First-principles data

[DFT (r2SCAN)] GaFeRuHf in F-43m, neutral iron-on-ruthenium antisite defect (FeRu), calculated in a cell of 32 atoms (remark: doubtful): DOS within ~0.4 eV of EF = 0.750 states/eV per atom, spin polarization P close to the Fermi level = -44.26 %, total magnetic moment per cell = 9.997 μ_B, maximum local spin moment = 2.284 μ_B
[r2SCAN-L] Ta3Ti5C4 in R3m: DOS within ~0.4 eV of EF = 0.658 states/eV per atom
[DFT (r2SCAN)] Sn2InMg9 in P4/mmm, substitutional thallium on the indium site (TlIn), 1 out of 4: DOS within ~0.4 eV of EF = 0.360 states/eV per atom
[HISS] ZnY6Te3S2 in C2/m, substitutional iodine on the tellurium site (ITe) (site 1 of 2), 1 out of 9: DOS within ~0.4 eV of EF = 0.321 states/eV per atom
[DFT (r2SCAN)] In3Au7 in P-3c1, substitutional palladium on the gold site (PdAu) (next to 7 Au and 3 In), 1 out of 42: DOS within ~0.4 eV of EF = 0.237 states/eV per atom
[DFT (r2SCAN)] CaYAgAl in F-43m, neutral Ag vacancy, 32-atom cell: DOS within ~0.4 eV of EF = 0.557 states/eV per atom
[r2SCAN+rVV10] MnTlCs2Cl6 in Fm-3m: DOS within ~0.4 eV of EF = 0.159 states/eV per atom, spin polarization P close to the Fermi level = 89.75 %, maximum local spin moment = 4.048 μ_B
[MS-PBEl] Ti5Si in Cmmm, substitutional molybdenum on the titanium site (MoTi) (site 1 of 3), 1 out of 30: DOS within ~0.4 eV of EF = 1.236 states/eV per atom
[r2SCAN+D3(BJ)] Al3Pt4La2Si in C222: DOS within ~0.4 eV of EF = 0.527 states/eV per atom
[DFT (PBEsol)] NbZrPb2O6 in R3m: DOS within ~0.4 eV of EF = 0.366 states/eV per atom
[DFT (PBEsol)] In3Cu8Hf in P3m1, neutral hafnium-on-copper antisite defect (HfCu) (site 4 of 4), calculated in a cell of 36 atoms: DOS within ~0.4 eV of EF = 0.399 states/eV per atom
[DFT (LDA)] InSc3S in Pm-3m: DOS within ~0.4 eV of EF = 0.628 states/eV per atom